wolframite-type MnMoO4; G0W0@HSE06; least direct gap within one spin by G0W0 from HSE06: 2.98 eV; splitting of the conduction edge between the spins by G0W0 from HSE06: 0.00 eV; band gap by G0W0 from HSE06: 2.85 eV; splitting of the valence edge between the spins by G0W0 from HSE06: 0.00 eV
MgCrVO4 [Imma]; G0W0@HSE06; least direct gap within one spin by G0W0 from HSE06: 3.59 eV; splitting of the conduction edge between the spins by G0W0 from HSE06: 0.98 eV; band gap by G0W0 from HSE06: 3.25 eV; splitting of the valence edge between the spins by G0W0 from HSE06: 0.82 eV
V3MoO6 [R3]; G0W0@HSE06; least direct gap within one spin by G0W0 from HSE06: 2.12 eV; splitting of the conduction edge between the spins by G0W0 from HSE06: 0.00 eV; band gap by G0W0 from HSE06: 2.07 eV; splitting of the valence edge between the spins by G0W0 from HSE06: 0.00 eV
CuMnVO4 [Cmcm]; G0W0@HSE06; least direct gap within one spin by G0W0 from HSE06: 2.60 eV; splitting of the conduction edge between the spins by G0W0 from HSE06: 0.00 eV; band gap by G0W0 from HSE06: 2.46 eV; splitting of the valence edge between the spins by G0W0 from HSE06: 0.00 eV